First-principles data

crystal & symmetry & case & functional & remark & result \\
\hline
amorphous form of InGaZnO4 & - & Ga atom (neighbours O at 1.83, 1.85 and 1.90 Å; H at 1.58 Å; nearest metal Ga at 3.09 Å; 1.58 Å from the defect) at an O vacancy holding one H (charge +1; as H on metal; the missing O was bonded to 1 In and 3 Ga; nearest metals Ga at 2.0 Å, Ga at 2.3 Å, Ga at 2.4 Å, In at 2.5 Å and Ga at 3.7 Å) & r²SCAN & such values missed their lab check; a learned potential made the glass; the sign means little, as η is near 1 & quadrupole coupling C_Q of ⁷¹Ga -14.7 MHz; field-gradient asymmetry η 0.95 \\
α-Al2O3 (0001) (hydroxylated, bridging OH: 15.3 nm⁻²) & - & surface O atom (bonded to H and 2 Al, and to Zr of the adsorbate; donating 2 H bonds to O; 0.1 Å above the adsorbate-free surface's top heavy atom; one of 2 alike) beside the adsorbed product of the step O-H* + ZrCp(NMe2)3 → O-Zr(C5H5)(NMe2)2* + HNMe2, surface coverage 0.73 nm⁻² & r2SCAN on r2SCAN+rVV10 geometries & the product may have lower forms & Bader charge of O (ground state) -1.50 e; Bader charge of O (with the core hole, counting its charge) -0.93 e; range of the initial-state O 1s shifts over the like atoms (highest less lowest) 0.10 eV \\
hexagonal lanthana & P-3m1, #164 & N_O–Vac_O, q = -1, O sites with O–La = 2.73 Å (×6) and O–La = 2.37–2.45 Å (×4), respectively & r²SCAN & leaves out electrons in basins with no nucleus & Bader charge of O (mean over 2 atoms 3.6 Å from the defect's centre) -1.37 e; Bader charge of La (one atom 3.7 Å from the defect's centre) 2.01 e; Bader charge of O (mean over 2 atoms 3.8 Å from the defect's centre) -1.38 e; Bader charge of La (mean over 2 atoms 4.0 Å from the defect's centre) 1.92 e; Bader charge of O (one atom 4.5 Å from the defect's centre) -1.37 e \\
isolated slab with 6 metal-atom layers built from bulk non-polar Pbcn Hf0.5Zr0.5O2 in the (100) orientation & - & indexed on a 4.9 × 5.7 × 5.2 Å cell, Hf and Zr in alternate planes, in-plane lattice relaxed, with areas as cut, bare & r2SCAN+rVV10 & not checked against measurements & mean bond length of O bound to 2 cations (at the surface) 1.96 Å; mean Bader charge of O bound to 2 cations (at the surface) -1.22 e; mean bond length of O bound to 3 cations (at the surface) 2.09 Å; mean Bader charge of O bound to 3 cations (at the surface) -1.31 e \\
CoSi2 (cobalt disilicide) & Fm-3m, #225 & F_i & r²SCAN & not checked against measurements & formation energy relative to that of F's most stable site (extreme Co-rich limit, where a native defect costs no energy) 0.99 eV; formation energy relative to that of F's most stable site (extreme Si-rich limit, where a native defect costs no energy) 1.93 eV; formation energy relative to that of F's most stable site (chemical potentials midway between their two extremes) 1.46 eV \\
CH3CHCH* → CH3CHC* + H* on the Al-terminated θ-CuAl2(001) surface & - & - & RPBE//rev-vdW-DF2 & not checked against measurements & reaction energy (each species adsorbed separately) 0.71 eV \\
dissociation of adsorbed SiI3CH3 into SiI2CH3* and I* on Si-terminated t-MoSi2(112) (tetragonal) & - & - & harmonic transition-state theory on RPBE//rev-vdW-DF2 & - & log10 of the backward rate constant in s⁻¹ (300 °C, per site at unit coverages) -2.9; log10 of the reaction probability per collision from the gas (300 °C) -10.1 \\
gas-phase reaction WCl6 + H2 → WHCl5 + HCl & - & - & r2SCAN-D4//PBE0-D3(BJ) & not checked against measurements & activation enthalpy at 298 K (one step, from separated reactants) 134.4 kJ/mol \\
CH3CH2CH2CH adspecies on the Si termination of Mo3Si(110) & - & - & r2SCAN+rVV10//rev-vdW-DF2 & the same calculation in rev-vdW-DF2 missed its lab check & formation energy (against CH4(g) and H2(g)) 2.95 eV \\
Ge(110):H (1 H per top Ge) & - & etch step (*Ge)(*GeH)2GeH + HBr(g) → (*Ge)(*GeH)2GeBr + H2(g) (HBr replacing H), lateral cell size: 1.36 nm² & rev-vdW-DF2//r2SCAN+rVV10 & not checked against measurements; includes a rearrangement after desorption & desorption energy of the gaseous product -0.60 eV \\
clean TiN(100) slab & - & C atom (bonded to F and 2 C; one of 2 alike) of intact adsorbed hexafluorobutadiene, surface coverage 0.86 nm⁻² & PBEsol ΔSCF on r2SCAN+rVV10 geometries & not checked against measurements; partly dissociated, with a bond stretched by over 18%; at best metastable, as a reacted form is lower & core-level C 1s binding-energy shift (relative to C bonded to 2 C and F in gaseous C4F6, after adding the adsorbate-free surface's work function) -4.70 eV \\
perovskite compound CaTiO3 & - & coherent (001) film in the Pm phase at -3% in-plane strain, pseudocubic axes chosen so that a ≤ b & PBEsol & the same calculation in PBEsol on the r2SCAN+rVV10 structure missed its lab check & optical permittivity along a 6.10; optical permittivity along b 6.09; optical permittivity along c 5.52 \\
CH2N(ads) → CH2(ads) + N(ads) on the Ni(111) surface & - & - & rev-vdW-DF2 & not checked against measurements & reaction energy (each species adsorbed separately) 0.33 eV \\
CH3C(CH)CH2(ads) → CH3C(CH)CH(ads) + H(ads) on the W(110) surface & - & - & harmonic transition-state theory on RPBE//rev-vdW-DF2 & - & log10 of the forward rate constant in s⁻¹ (200 °C) 10.9; log10 of the forward rate constant in s⁻¹ (300 °C) 11.4; log10 of the forward rate constant in s⁻¹ (400 °C) 11.8; log10 of the backward rate constant in s⁻¹ (300 °C, per site at unit coverages) 5.6 \\
the aqueous cleavage of the Si-O bond of Si(OSiH3)2F-OSiH3 (a cluster model of SiO2) by F⁻ & - & 3 further explicit waters, etchant at 1 mol/L, associative path & B3LYP-D4/C-PCM & this method missed its lab check & Gibbs energy rise at 25 °C (between the two points that set ωB97M-V's barrier) 99.6 kJ/mol \\
hexagonal wurtzite GaN with compensating cation and N vacancies at sublattice site fractions of 2.08% and 2.08% respectively & - & fully relaxed Ga47N47 supercell & PBEsol & not checked against measurements; the gap is narrow, which makes responses unsure & electromechanical coupling kt² 1.4 % \\
P-substituted SiGe (F-43m, 1.56% P occupancy on the Ge site, 3.7×10²⁰ cm⁻³) & - & ordered alloy, periodic dopants in charge state q = 0, undoped lattice parameters from r2SCAN, w/o SOC & TASK on r2SCAN geometries & not checked against measurements & Fermi level above the conduction band edge (undoped host with as many electrons in rigid bands) 0.148 eV; density of states at the Fermi level (undoped host with as many electrons in rigid bands) 3.6e+21 per eV per cm³ \\
aqueous conversion of [Zn(C2H4NO2)2(H2O)2] (octahedral, singlet, ligand bound by 2 amine N and 2 carboxyl O) to [Zn(C2H4NO2)2(H2O)] (trigonal bipyramidal, singlet, ligand bound by 2 amine N and 2 carboxyl O) & - & balanced by liquid water; ligand, in any protonation state: glycinate & LC-ωPBE-D3(BJ)/SMD//B3LYP-D4 with no outer waters & not checked against measurements & standard Gibbs energy change at 25 °C -8.3 kJ/mol \\
the reaction AlHCl2* → AlCl2* + H* on Al-terminated γ-TiAl(110) & - & - & r2SCAN+rVV10//rev-vdW-DF2 & this method puts whole depositions too far uphill; the slab's lower magnetic state isn't used & reaction energy (each species adsorbed separately) -0.46 eV \\
the gas-phase oxidative addition RhCl(CO) + HI → RhHClI(CO) & - & - & transition-state theory with Eckart tunneling on PW6B95-D3(BJ)//ωB97X-D3(BJ) & the same calculation in ωB97M-V missed its lab check on rates; needs a change of spin, so may be far slower; overstated, as the saddle lies below the reactants; may be far slower at low pressure & log10 of the rate constant in cm³ molecule⁻¹ s⁻¹ (100 °C, singlet path, high-pressure limit) -9.6; log10 of the rate constant in cm³ molecule⁻¹ s⁻¹ (200 °C, singlet path, high-pressure limit) -9.5; log10 of the rate constant in cm³ molecule⁻¹ s⁻¹ (300 °C, singlet path, high-pressure limit) -9.5; log10 of the rate constant in cm³ molecule⁻¹ s⁻¹ (400 °C, singlet path, high-pressure limit) -9.6 \\
aniline adsorbed on amorphous Si3N4 with 4.3 NH2 and 4.3 NH per nm² & - & coverage 0.86 per nm², intact & RPA@PBEsol//r2SCAN+rVV10 & not checked against measurements; one small patch, and a learned potential made the glass; the surface is metastable, as it has a lower form & adsorption energy (negative if bound) -0.68 eV \\
O site occupied by F in a stack of amorphous Al2O3 between two W(110) contacts with an extra 6.2 O per nm² & - & in a-Al2O3, 8.6 Å from the outermost atomic plane of the electrode at interface 1, coordinated by 3 Al, 8.8×10¹³ cm⁻² & r²SCAN & one site in one model; a lone defect's would differ; not checked against measurements & formation energy at the electrode's Fermi level (against F2 molecules and O2 molecules) 0.89 eV \\
4H-silicon carbide & - & N_C–H_i, at the k site of C, total magnetic moment 0 μ_B for q = +2 and 1 μ_B for q = +1 & DD-r2SCAN & a lower electronic state was found; it has rearranged away from the named sites; one charge is never the lowest (negative U); the pair isn't bound at some charges; one vibration describes it poorly; such values missed their lab check & Huang Rhys factor (charge +2, from the geometry of charge +1) 19; effective phonon energy (charge +2, along the +2/+1 configuration coordinate) 149 meV; effective phonon energy (charge +1, along the +2/+1 configuration coordinate) 83 meV \\
the gas-phase protolysis SnCl4 + HCOOH → Sn(HCOO)Cl3 + HCl & - & - & transition-state theory with Eckart tunneling on r2SCAN-D4//ωB97X-D3(BJ) & the same calculation in ωB97M-V missed its lab check on rates & log10 of the rate constant in cm³ molecule⁻¹ s⁻¹ (100 °C, high-pressure limit) -19.5; log10 of the rate constant in cm³ molecule⁻¹ s⁻¹ (200 °C, high-pressure limit) -18.4; log10 of the rate constant in cm³ molecule⁻¹ s⁻¹ (300 °C, high-pressure limit) -17.6; log10 of the rate constant in cm³ molecule⁻¹ s⁻¹ (400 °C, high-pressure limit) -17.0 \\
TiN(001)/m-HfO2(010)/TiN(001) stack with 7.5 excess O nm⁻² and an interstitial H & - & 2.1 Å from the outermost electrode layer at interface 1, areal density 9.4×10¹³ cm⁻² & LAK & one site in one model; only its sign was checked against measurements & shift of the electron barrier (positive if the effective work function rises) -0.01 eV \\
reaction Ru(Me-amd)2(CO)* → Ru(Me-amd)(CO)* + Me-amd* on Ru(10-15) & - & Me-amd: N,N'-dimethylacetamidinate & RPBE//rev-vdW-DF2 & the barrier may be too low, as DFT didn't follow the whole path; the top lies below the separated reactants or products & activation barrier from the adsorbed reactant -0.10 eV \\
gas-phase dissociative ionization e⁻ + PbMe2 → PbMe⁺ + CH3 + 2 e⁻ & - & - & CCSD(T)//ωB97X-D3(BJ) & not checked against measurements & thermochemical threshold energy at 0 K 8.64 eV \\
otherwise H-terminated Si(110) & - & band of the bend of SiH bonded to Ge and two Si (2 modes per cell) at the reacting site before the step GeH3* → GeH* + H2(g) (at two bonded surface atoms (Ge-GeH3 and Ge-H)), slab model with a cell area of 1.3 nm² & PBEsol & not checked against measurements; rough, from few k-points & infrared intensity (per cell, summed over both in-plane directions) 600 km/mol \\
amorphous In3GaZn2O8 capped with amorphous HfO2 & - & N on O's site with added H (charge +2; 1.6 Å into the amorphous In3GaZn2O8 from the interface; nearest its centre are H at 0.5 Å, N at 0.5 Å and O at 1.7 Å) in a stack & PBEsol on HSE06 geometries & atoms' shifts narrowly missed their lab check; one small model of the interface; includes a wider rearrangement of the stack; a lower structure may be missing & initial-state O 1s binding-energy shift caused by the defect (one atom 3.0 Å from the defect's centre, the lower in value of 2 sorts there) 0.06 eV; initial-state O 1s binding-energy shift caused by the defect (one atom 3.0 Å from the defect's centre, the higher in value of 2 sorts there) 0.39 eV; initial-state Zn 2p binding-energy shift caused by the defect (one atom 3.1 Å from the defect's centre) 0.21 eV; initial-state O 1s binding-energy shift caused by the defect (one atom 3.1 Å from the defect's centre) 0.10 eV; initial-state O 1s binding-energy shift caused by the defect (one atom 3.2 Å from the defect's centre) 0.64 eV; initial-state In 3d binding-energy shift caused by the defect (one atom 3.4 Å from the defect's centre) 0.40 eV \\
charge-compensated Gd/Ce co-doped polar orthorhombic Hf0.5Zr0.5O2 (Pca2_1) with Gd on 6.25% and Ce on 3.12% of cation sites and vacancies on 1.56% of O sites & - & no applied stress, one SQS realization with cell contents Zr15Hf14Gd2CeO63 & PBEsol & not checked against measurements; 4f levels left out & computed band gap (counting any defect levels) 1.80 eV \\
Cu–Mo pair (neutral atoms, isolated) & - & lowest-energy electronic solution found, head-on encounter, energy as E_CM & scalar-relativistic ωB97M-V & not checked against measurements & distance of closest approach (at 1 eV) 1.879 Å; distance of closest approach (at 3 eV) 1.753 Å; distance of closest approach (at 10 eV) 1.537 Å; distance of closest approach (at 30 eV) 1.298 Å; distance of closest approach (at 100 eV) 1.036 Å; distance of closest approach (at 300 eV) 0.812 Å \\
Al3Zr & I4/mmm & Zr on Al's site paired with one Al vacancy, D023 structure & PBEsol & the same calculation in r2SCAN missed its lab check on diffusion in compounds & effective formation energy (stoichiometric crystal at 300 °C) 3.10 eV \\